{"formula": "pristine (100) surface of TiN", "case": "bis(ethylcyclopentadienyl)ruthenium adsorbed on a full inhibitor layer of p-toluidine (bound by toluidine → C7H8N* + ½ H2; 5.6 per nm²), less one molecule per cell,, surface cell area 1.78 nm², p = 10 Pa", "xc": "transition-state theory on optB88-vdW//r2SCAN+rVV10", "remark": "not checked against measurements; with estimated vibrations", "common logarithm of the fraction of sites occupied by the intact molecule at equilibrium at 250 °C, disregarding reactions": -6.1}
{"formula": "amorphous SiO2 with 4.1 OH per nm², carrying the product of O-H* + Mo(MeCp)(CO)2(NO) → O-Mo(CO)2(NO)* + MeCpH", "case": "reaction Mo(CO)2(NO)* + H2 → MoH(CO)2(NO)* + H* (with that H on an atom that held the fragment), surface cell area 1.45 nm², p = 10 Pa", "xc": "transition-state theory on HSE06-D3(BJ)//r2SCAN+rVV10", "remark": "not checked against measurements; one patch of a glass that a learned potential made; the product can fall back, so it assumes a further step that takes 1 s; the slab has a lower form; with estimated vibrations", "log10 of net reaction events per site per second at 150 °C, disregarding competing reactions": -17.2, "log10 of net reaction events per site per second at 250 °C, disregarding competing reactions": -16.0, "log10 of net reaction events per site per second at 350 °C, disregarding competing reactions": -15.2, "log10 of net reaction events per site per second at 450 °C, disregarding competing reactions": -14.6}
{"formula": "bare W(110)", "case": "reaction AlMe2(OiPr) → AlC4H10O* + CH3* (AlMe2(OiPr) = isopropoxodimethylaluminium) at a full inhibitor layer of aniline (bound by aniline → C6H6N* + ½ H2; 2.7 per nm²), 1.48 nm² cell, gas at 10 Pa", "xc": "transition-state theory on rev-vdW-DF2//r2SCAN+rVV10", "remark": "not checked against measurements; an unconfirmed saddle; the inhibitors move aside, over an unknown barrier; the top may be a constrained point on the way into the layer; with estimated vibrations", "log10 of the forward rate constant from the adsorbed state (s⁻¹) at 250 °C": 1.8}
{"formula": "amorphous HfO2 with 6.7 OH per nm²", "case": "reaction O-H* + MoO2Cl2 → O-MoO2Cl* + HCl at a full inhibitor layer of bis(dimethylamino)dimethylsilane (bound by SiMe2(NMe2)2 + H* → SiC4H12N* + C2H7N; 1.7 per nm²), less one molecule per cell,, 1.19 nm² cell, gas at 10 Pa", "xc": "transition-state theory on r2SCAN+rVV10", "remark": "not checked against measurements; one patch of a glass that a learned potential made; with estimated vibrations", "Arrhenius desorption energy E_des of the gaseous product, T = 400 °C [eV]": 0.45, "log10 of the frequency factor for desorption of the gaseous product in s⁻¹ at 400 °C": 15.7, "log10 k_des (k_des in s⁻¹) for the gaseous product at 400 °C": 12.3}
{"formula": "Mo(110), with half a layer of O in threefold hollows (2×1)", "case": "HfCl4 adsorbed on a full inhibitor layer of butanethiol (bound by BuSH → C4H9S* + ½ H2; 5.0 per nm²), less one molecule per cell,, 1.82 nm² cell", "xc": "r2SCAN+rVV10", "remark": "the reference layer relaxed to a lower form", "nearest-neighbor distance from the molecule's Hf to inhibitor H [Å]": 2.54, "height of the precursor's Hf relative to the undisturbed layer's topmost non-H atom [Å]": 1.2, "net Bader charge of the adsorbed molecule [e]": -0.01}
{"formula": "Cu (111), bare", "case": "reaction [C2HN3]H* + RuO4 → [C2HN3]ORuO2(OH)* at a full inhibitor layer of 1,2,4-triazole (bound by triazole → C2H2N3* + ½ H2; 5.4 per nm²), surface cell area 1.48 nm², p = 10 Pa", "xc": "transition-state theory on rev-vdW-DF2//r2SCAN+rVV10", "remark": "not checked against measurements; from a constrained structure, not a true saddle; with estimated vibrations", "log10 of the forward rate constant from the adsorbed state (s⁻¹) at 250 °C": -0.6}
{"formula": "bare Ru(0001)", "case": "bis(cyclopentadienyl)dimethylhafnium adsorbed on a full inhibitor layer of trimethoxy(propyl)silane (bound by Si(nPr)(OMe)3 → SiC6H15O3* + ½ H2; 1.9 per nm²), 1.57 nm² cell, gas at 10 Pa", "xc": "transition-state theory on r2SCAN+rVV10", "remark": "not checked against measurements; with estimated vibrations", "common logarithm of the fraction of sites occupied by the intact molecule at equilibrium at 250 °C, disregarding reactions": -8.2}